Computed values

ordered Cd₀.₅Zn₀.₅Te (P3m1)
functional: Stillinger-Weber (force field)
volume: 31.0 Å³/atom